Simulation summary

At the rev-vdW-DF2//r²SCAN+rVV10 level, the reaction Ru(EtCp)(dmpd) → C14H19Ru* + H* (by C-H scission; Ru(EtCp)(dmpd) = (2,4-dimethylpentadienyl)(ethylcyclopentadienyl)ruthenium) on clean Co(0001) (0.84 nm² supercell) (remark: r2SCAN+rVV10 missed its lab check on barriers; crowded by its periodic images; the saddle may be that of another motion) shows an apparent barrier (transition state vs. separated reactants) of -0.41 eV.
At the optB88-vdW//r²SCAN+rVV10 level, the reaction MoCl5 → MoCl4* + Cl* at a full inhibitor layer of 1,2-ethanedithiol (bound by ethanedithiol → C2H5S2* + ½ H2; 3.4 per nm²) on bare TiN(100) surface (1.78 nm² supercell) (remark: not checked against measurements; other bonds change too; the inhibitors move aside, over an unknown barrier; the reference layer relaxed to a lower form; the top may be a constrained point on the way into the layer) shows an apparent barrier (transition state vs. separated reactants) of -1.29 eV and a change in transition-state energy on inhibition, inhibited minus uninhibited, most favourable site on each surface of 3.78 eV.
According to rev-vdW-DF2//r²SCAN+rVV10, a full inhibitor layer of butanethiol (bound by BuSH + OH* → C4H9S* + H2O) on OH-terminated monoclinic HfO$_{2}$($\bar{1}$11) (2.3 terminal and 2.3 bridging OH nm⁻²) (in-plane cell area 1.31 nm², areal density of 3.8 molecules/nm²) (remark: r2SCAN+rVV10 missed its lab check on layers' densities and losses; the full layer is unfavourable at 200 °C and 100 Pa) has a layer-averaged reaction energy per molecule of -0.13 eV.
At the transition-state theory on rev-vdW-DF2//r²SCAN+rVV10 level, the reaction [C8H18O3P]* + Ru(tmm)(CO)3 → [C8H18O3P]Ru(tmm)(CO)2* + CO (Ru(tmm)(CO)3 = tricarbonyl(trimethylenemethane)ruthenium) at a full inhibitor layer of octylphosphonic acid (bound by OctPO3H2 → PC8H18O3* + ½ H2; 5.7 per nm²), less one molecule per cell, on clean Ru(0001) (1.57 nm² surface unit cell, gas-phase pressure of 10 Pa) (remark: not checked against measurements; from a constrained structure, not a true saddle; the final products' energy is unknown; the reference layer relaxed to a lower form; with estimated vibrations) shows a log10 of the net rate per site in s⁻¹ at 150 °C, ignoring competing reactions of -53.3, a log10 of the net rate per site in s⁻¹ at 250 °C, ignoring competing reactions of -43.4 and a log10 of the net rate per site in s⁻¹ at 350 °C, ignoring competing reactions of -36.6.
At the transition-state theory on r²SCAN+rVV10 level, tricarbonyl(trimethylenemethane)ruthenium adsorbed on a full inhibitor layer of ethanol (bound by EtOH + OH* → C2H5O* + H2O; 3.4 per nm²), less one molecule per cell, on a-MoO$_{3}$ with 4.1 OH/nm² (Mo native oxide model) (1.46 nm² supercell) (remark: not checked against measurements; one patch of a glass that a learned potential made; with estimated vibrations) shows a k$_{B}$ T² d ln k$_{des}$/dT for molecular desorption at 250 °C of 0.54 eV, a log10 of the prefactor of molecular desorption in s⁻¹ at 250 °C of 17.6, a log10[k$_{des}$,mol (s⁻¹)] at 150 °C of 11.1 and a log10[k$_{des}$,mol (s⁻¹)] at 250 °C of 12.3.
At the transition-state theory on r²SCAN+rVV10 level, the reaction MoCp2H2 → MoH(C5H5)2* + H* (MoCp2H2 = bis(cyclopentadienyl)dihydridomolybdenum) at a full inhibitor layer of aniline (bound by aniline → C6H6N* + ½ H2; 2.7 per nm²) on bare W(110) (1.48 nm² cell, gas at 10 Pa) (remark: not checked against measurements; a higher saddle may lie on the way; a spectator ligand has slipped on or left its metal; from a constrained structure, not a true saddle; other bonds change too; the inhibitors move aside, over an unknown barrier; the top may be a constrained point on the way into the layer; with estimated vibrations) shows a lg(k$_{rev}$/s⁻¹), T = 250 °C of 12.4.
At the transition-state theory on r²SCAN+rVV10 level, the reaction [C4H9O3P]H* + MoCl5 → [C4H9O3P]MoCl4* + HCl at a full inhibitor layer of butylphosphonic acid (bound by BuPO3H2 → PC4H10O3* + H*; 2.8 per nm²) on OH-terminated wz-CoO(0001), 5.7 bridge-bonded OH per nm², a model for cobalt's native oxide (1.40 nm² surface unit cell, gas-phase pressure of 10 Pa) (remark: not checked against measurements; a chelated product may be lower; the separated products may be too high; with estimated vibrations) shows an activation energy from the local Arrhenius slope for gaseous product desorption at 400 °C of 0.45 eV, a log10 A (s⁻¹) for desorption of the gaseous product at 400 °C of 15.2 and a common logarithm of k$_{des}$ in s⁻¹ for the volatile product at 400 °C of 11.8.
At the optB88-vdW//r²SCAN+rVV10 level, the reaction Hf(NMe2)4 → HfC6H18N3* + C2H6N* (Hf(NMe2)4 = tetrakis(dimethylamido)hafnium) at a full inhibitor layer of butanethiol (bound by BuSH → C4H9S* + ½ H2; 5.0 per nm²) on Mo(110) surface covered by half a monolayer of oxygen on triply coordinated sites in a (2×1) pattern (1.82 nm² supercell) (remark: not checked against measurements; from a constrained structure, not a true saddle; the inhibitors move aside, over an unknown barrier) shows an apparent barrier (transition state vs. separated reactants) of 5.24 eV and a reaction barrier from the adsorbed state of 6.19 eV.
According to rev-vdW-DF2//r²SCAN+rVV10, the reaction Ru(tmm)(CO)3 → Ru(tmm)(CO)2* + CO (Ru(tmm)(CO)3 = tricarbonyl(trimethylenemethane)ruthenium) at a full inhibitor layer of octylphosphonic acid (bound by OctPO3H2 + NH2* → PC8H18O3* + NH3; 4.3 per nm²), less one molecule per cell, on amorphous Si$_{3}$N$_{4}$ with 4.3×10¹⁴ cm⁻² NH$_{2}$ and 4.3×10¹⁴ cm⁻² NH (1.16 nm² supercell) (remark: not checked against measurements; a lower path may exist; a structure isn't fully relaxed; energies may be too low, as the slab itself rearranged; from a constrained structure, not a true saddle; its edge-sharing tetrahedra may be unusually reactive; one patch of a glass that a learned potential made; the reference layer relaxed to a lower form; the slab has a lower form) has an apparent barrier (transition state vs. separated reactants) of 6.30 eV, a reaction barrier from the adsorbed state of 6.93 eV and a change in transition-state energy on inhibition, inhibited minus uninhibited, most favourable site on each surface of 5.31 eV.
According to rev-vdW-DF2//r²SCAN+rVV10, the reaction [C6H5N]H* + SiH2(NEt2)2 → [C6H5N]SiH2(NEt2)* + HNEt2 (SiH2(NEt2)2 = bis(diethylamino)silane) at a full inhibitor layer of aniline (bound by aniline → C6H6N* + ½ H2; 5.4 per nm²), less one molecule per cell, on clean Cu(111) (1.48 nm² supercell) (remark: not checked against measurements) has an E(adsorbed products) − E(separated reactants) of 1.79 eV and a net reaction energy with reactants and products at infinite separation of 1.41 eV.
According to rev-vdW-DF2//r²SCAN+rVV10, tricarbonyl(1,3-cyclohexadiene)ruthenium adsorbed on disordered RuO$_{2}$ on Ru(0001) with an OH density of 3.8 nm⁻² (ruthenium native-oxide model) (1.57 nm² supercell) (remark: not checked against measurements; a lower, reacted state exists; its electronic state is in doubt; one patch of a glass that a learned potential made) has a molecular adsorption energy (negative if bound) of -0.79 eV.
According to transition-state theory on r²SCAN+rVV10, the reaction [C8H18O3P]* + Ru(tmm)(CO)3 → [C8H18O3P]Ru(tmm)(CO)2* + CO (Ru(tmm)(CO)3 = tricarbonyl(trimethylenemethane)ruthenium) at a full inhibitor layer of octylphosphonic acid (bound by OctPO3H2 + OH* → PC8H18O3* + H2O; 4.1 per nm²), less one molecule per cell, on a-SiO$_{2}$ (4.1 OH/nm²) (1.45 nm² surface unit cell, gas-phase pressure of 10 Pa) (remark: not checked against measurements; an unconfirmed saddle; one patch of a glass that a learned potential made; the reference layer relaxed to a lower form; the slab has a lower form; with estimated vibrations) has an activation energy for reaction out of the adsorbed state from the Arrhenius equation at 250 °C of 2.20 eV, a log₁₀ of the Arrhenius prefactor for the surface reaction starting from the adsorbed state, in s⁻¹, at 250 °C of 11.9, a log10 of the surface reaction rate constant relative to the adsorbed state, k in s⁻¹, T = 250 °C of -9.3, a lg(k$_{rev}$/s⁻¹), T = 250 °C of 10.2 and a log10 γ (γ = reaction probability per collision) at 250 °C of -22.6.
According to ωB97M-V//r²SCAN+rVV10, the reaction MoO2Br* + H2 → MoHO2* + HBr on (0001) face of AlN with NH$_{2}$ on three quarters of the surface aluminum atoms and NH$_{3}$ on the remainder, after MoO$_{2}$Br$_{2}$ converts one N-H* site to N-MoO$_{2}$Br* with loss of HBr (1.00 nm² supercell) (remark: not checked against measurements; the adsorbed by-product has given its proton to another atom; the polar slab has an unscreened field; the precursor's own reaction is doubtful) has an E(adsorbed products) − E(separated reactants) of 0.99 eV and a ΔE$_{des}$ (gaseous product) of 0.33 eV.
According to r²SCAN+rVV10, MoO2Cl2 adsorbed on a full inhibitor layer of butanethiol (bound by BuSH → C4H9S* + ½ H2; 5.7 per nm²) on clean Ir(111) (1.59 nm² supercell) (remark: not checked against measurements) has a molecular adsorption energy (negative if bound) of -0.64 eV.
According to r²SCAN+rVV10, the reaction Ge-H* + AsH3 → Ge-AsH2* + H2 on Ge(100)-(2×1) with two H per dimer, one on each dimer atom (1.28 nm² supercell) (remark: not checked against measurements) has an E(adsorbed products) − E(separated reactants) of -0.55 eV, a net reaction energy with reactants and products at infinite separation of -0.51 eV and a ΔE$_{des}$ (gaseous product) of 0.04 eV.
According to optB88-vdW//r²SCAN+rVV10, the reaction O-H* + MoCl5 → O-MoCl4* + HCl on GaN(0001), with OH on three in four of the top Ga atoms and H2O on the rest (1.05 nm² cell) (remark: r2SCAN+rVV10 missed its lab check on barriers; a higher saddle may lie on the way; other bonds change too; the polar slab has an unscreened field; the slab has a lower form) has an apparent barrier (transition state vs. separated reactants) of -0.70 eV.
According to transition-state theory on rev-vdW-DF2//r²SCAN+rVV10, the reaction Mo(NtBu)2(NMe2)* + H2 → MoH(NtBu)(NHtBu)(NMe2)* (with further changes of bonds) on amorphous TiO2 with 4.1 OH per nm², carrying the product of O-H* + Mo(NtBu)2(NMe2)2 → O-Mo(NtBu)2(NMe2)* + HNMe2 (1.46 nm² cell, gas at 10 Pa) (remark: not checked against measurements; one patch of a glass that a learned potential made; other bonds change too; the precursor's own reaction is doubtful; the product can fall back, so it assumes a further step that takes 1 s; with estimated vibrations) has a log10 of the net rate per site in s⁻¹ at 150 °C, ignoring competing reactions of -4.8, a log10 of the net rate per site in s⁻¹ at 250 °C, ignoring competing reactions of -4.8, a log10 of the net rate per site in s⁻¹ at 350 °C, ignoring competing reactions of -5.9 and a log10 of the net rate per site in s⁻¹ at 450 °C, ignoring competing reactions of -6.7.
According to HSE06-D3(BJ)//r²SCAN+rVV10, the reaction Si-H* + Ru(PhEt)(Et-chd) → Si-Ru(Et-chd)(PhEt·H)* (Ru(PhEt)(Et-chd) = (1-ethyl-1,4-cyclohexadiene)(ethylbenzene)ruthenium) on H-passivated 4H-SiC(0001) with one H atom per top-layer Si (0.98 nm² supercell) (remark: r2SCAN+rVV10 missed its lab check on barriers; a higher saddle may lie on the way; a lower path may exist; on the hexagonally stacked one of this polytype's two terraces) has an apparent barrier (transition state vs. separated reactants) of 1.49 eV.
According to transition-state theory on rev-vdW-DF2//r²SCAN+rVV10, the reaction Si-H* + HfCp(NMe2)3 → Si-Hf(NMe2)3* + CpH (HfCp(NMe2)3 = (cyclopentadienyl)tris(dimethylamido)hafnium) on (110) face of silicon in which every outermost atom carries one hydrogen atom (1.25 nm² surface unit cell, gas-phase pressure of 10 Pa) (remark: this method missed its lab check on sticking probabilities; with estimated vibrations) has a log10 of the net rate per site in s⁻¹ at 150 °C, ignoring competing reactions of -23.1, a log10 of the net rate per site in s⁻¹ at 250 °C, ignoring competing reactions of -19.2, a log10 of the net rate per site in s⁻¹ at 350 °C, ignoring competing reactions of -16.6 and a log10 of the net rate per site in s⁻¹ at 450 °C, ignoring competing reactions of -14.6.
At the transition-state theory on r²SCAN+rVV10 level, the reaction O-H* + RuO4 → O-RuO3(OH)* on Si$_{0.5}$Ge$_{0.5}$(100) with OH on each dimer's Si and H on its Ge, on alternate sides of the row (1.22 nm² surface unit cell, gas-phase pressure of 10 Pa) (remark: this method missed its lab check on sticking probabilities; a lower path may exist; a lower, reacted state exists; an electron probably moves on adsorption; one random arrangement of the alloy; the product can fall back, so it assumes a further step that takes 1 s; with estimated vibrations) shows a log10 of the net rate per site in s⁻¹ at 150 °C, ignoring competing reactions of -6.3, a log10 of the net rate per site in s⁻¹ at 250 °C, ignoring competing reactions of -7.7, a log10 of the net rate per site in s⁻¹ at 350 °C, ignoring competing reactions of -8.6 and a log10 of the net rate per site in s⁻¹ at 450 °C, ignoring competing reactions of -9.3.
According to transition-state theory on rev-vdW-DF2//r²SCAN+rVV10, the reaction Ru(EtCp)2 → C14H17Ru* + H* (by C-H scission; Ru(EtCp)2 = bis(ethylcyclopentadienyl)ruthenium) at a full inhibitor layer of butanethiol (bound by BuSH → C4H9S* + ½ H2; 6.5 per nm²) on bare NiAl(110) surface (0.92 nm² surface unit cell, gas-phase pressure of 10 Pa) (remark: not checked against measurements; a surface atom is drawn up, over an unknown barrier; an inhibitor lifts off the surface, over an unknown barrier; crowded by its periodic images; from a constrained structure, not a true saddle; includes a rearrangement of the surface; its electronic state is in doubt; with estimated vibrations) has an activation energy for reaction out of the adsorbed state from the Arrhenius equation at 250 °C of 3.22 eV and a log10 of the surface reaction rate constant relative to the adsorbed state, k in s⁻¹, T = 250 °C of -17.0.